{"compound": "bare Ru(0001) slab", "system": "reaction Ru(chd)(CO)3 → Ru(chd)(CO)2* + CO* (Ru(chd)(CO)3 = tricarbonyl(1,3-cyclohexadiene)ruthenium) at a full inhibitor layer of pyridine (bound by pyridine → pyridine*; 2.5 per nm²), less one molecule per cell,, 1.57 nm² cell", "method": "r2SCAN+rVV10", "remark": "not checked against measurements; from a constrained structure, not a true saddle; other bonds change too", "transition-state level, with the zero of energy at the separated reactants [eV]": -4.04, "shift of the transition-state energy by the inhibitor, inhibited less uninhibited surface, each at its best site [eV]": 0.02}
{"compound": "amorphous SiO2 with 4.1 OH per nm²", "system": "reaction [C6H5O3P]H* + MoCl5 → [C6H5O3P]MoCl4* + HCl at a full inhibitor layer of phenylphosphonic acid (bound by PhPO3H2 + OH* → PC6H6O3* + H2O; 3.4 per nm²), 1.45 nm² cell", "method": "optB88-vdW//r2SCAN+rVV10", "remark": "not checked against measurements; from a constrained structure, not a true saddle; one patch of a glass that a learned potential made; the products lie above the transition state; the slab has a lower form", "transition-state level, with the zero of energy at the separated reactants [eV]": -0.24}
{"compound": "a-Si3N4 with 4.3 NH2/nm² and 4.3 NH/nm²", "system": "reaction N-H* + HfCp(NMe2)3 → N-Hf(C5H5)(NMe2)2* + HNMe2 (HfCp(NMe2)3 = (cyclopentadienyl)tris(dimethylamido)hafnium) at a full inhibitor layer of acetic acid (bound by AcOH + NH2* → C2H3O2* + NH3; 4.3 per nm²), 1.16 nm² cell", "method": "ωB97M-V//r2SCAN+rVV10", "remark": "not checked against measurements; from a constrained structure, not a true saddle; its edge-sharing tetrahedra may be unusually reactive; one patch of a glass that a learned potential made; the slab has a lower form", "transition-state level, with the zero of energy at the separated reactants [eV]": 0.89, "activation barrier relative to the adsorbed state [eV]": 1.89, "shift of the transition-state energy by the inhibitor, inhibited less uninhibited surface, each at its best site [eV]": 1.44}
{"compound": "amorphous Al2O3 film surface with an areal OH density of 7.2/nm²", "system": "reaction O-H* + MoO2Cl2 → O-MoO2Cl* + HCl at a full inhibitor layer of dichlorodimethylsilane (bound by SiMe2Cl2 + H* → SiC2H6Cl* + HCl; 3.6 per nm²), 1.11 nm² cell", "method": "HSE06-D3(BJ)//r2SCAN+rVV10", "remark": "not checked against measurements; one patch of a glass that a learned potential made; the slab has a lower form", "transition-state level, with the zero of energy at the separated reactants [eV]": 1.97, "activation barrier relative to the adsorbed state [eV]": 2.51, "reaction energy before product desorption, relative to the separated reactants [eV]": 1.68, "reaction energy between isolated reactants and isolated products [eV]": 0.72}
{"compound": "bare W(110) slab", "system": "reaction [C2H5S]* + HfCl4 → Cl* + [C2H5S]HfCl3* at a full inhibitor layer of diethyl sulfide (bound by Et2S → C2H5S* + C2H5*; 2.7 per nm²), 1.48 nm² cell", "method": "r2SCAN+rVV10", "remark": "not checked against measurements; an unconfirmed saddle", "transition-state level, with the zero of energy at the separated reactants [eV]": -0.65}